First-principles data

Ti7MoN8 (100) (Fm-3m, #225); PET-MAD, on structures that it relaxed and DFT didn't (remark: on the TiN side of (100), O next to Ti, H to N and Ti); ΔE‡(H2O* dissociation, MLIP//MLIP): 0.50 eV; transition-state energy E_TS for dissociative adsorption of H2O (ML force field for both relaxation and energies): -0.10 eV
TiN (titanium nitride), (100) facet; PET-MAD, on structures that it relaxed and DFT didn't (remark: on (100), O next to Ti, H to N and Ti); ΔE‡(H2O* dissociation, MLIP//MLIP): 0.56 eV; transition-state energy E_TS for dissociative adsorption of H2O (ML force field for both relaxation and energies): -0.03 eV
Hf4N5 (001) (I4/m, #87); PET-MAD, on structures that it relaxed and DFT didn't (remark: on (001), O next to Hf, H to Hf and N); ΔE‡(H2O* dissociation, MLIP//MLIP): 0.10 eV; transition-state energy E_TS for dissociative adsorption of H2O (ML force field for both relaxation and energies): -0.83 eV
VWAsP (Pmn21), (101) surface; PET-MAD, on structures that it relaxed and DFT didn't (remark: on the As side of (101), O next to V and W, H to As and V); ΔE‡(H2O* dissociation, MLIP//MLIP): 0.65 eV; transition-state energy E_TS for dissociative adsorption of H2O (ML force field for both relaxation and energies): -0.215 eV